DFT results

crystal; space group; case; measured; functional; remark; surface energy [J/m2]
MgZnO2; P3m1; (11-20)-oriented surface, 4.9 Å thick layer; -; PBE+D3(BJ); doubtful: it includes the strain energy of another functional's geometry; 1.51
CdZn4Se3Te2; R3m; (11-20)-oriented surface, 4.2 Å thick layer; -; DFT (PBEsol); -; 0.23
RuCo6; C2/m; (001)-oriented surface, 16.4 Å thick layer; -; PET-OMat-S (machine-learned potential); -; 2.73
zinc-blende gallium phosphide; -; (110)-oriented surface, 15.6 Å thick layer; surface energy 1.9 J/m² (zinc-blende, (110) face); r2SCAN+rVV10; -; 1.06
Ag2CuSn; Pmmn; (100)-oriented surface, 4.7 Å thick layer; -; DFT (PBE); -; 0.63
GeSiO4; I4_1md; (110)-oriented surface, 4.3 Å thick layer; -; DFT (PBEsol); -; 1.05
rock-salt magnesium oxide; -; (110)-oriented surface, 8.9 Å thick layer; MgO (Fm-3m): mean surface energy 1 J/m² (298 K, in vacuum or inert gas); rigid-ion Morse (force field); -; 2.02
TiMo3C2N2; P-3m1; (11-20)-oriented surface, 4.3 Å thick layer; -; DFT-LDA; -; 3.52
B2PSb; P3m1; (11-20)-oriented surface, 8.7 Å thick layer; -; revPBE; doubtful: it includes the strain energy of another functional's geometry; 0.66
Ru2PtNi; Cm; (010)-oriented surface, 4.0 Å thick layer; -; DFT (PBEsol); -; 2.89
In4Se3; Pnnm; (100) surface, 12.1 Å film; -; PET-OMat-S+D3(BJ) (machine-learned potential); -; 0.45
ZrTi2; P-6m2; (11-20)-oriented surface, 7.0 Å thick layer; -; SevenNet-l3i5 (machine-learned potential); -; 1.27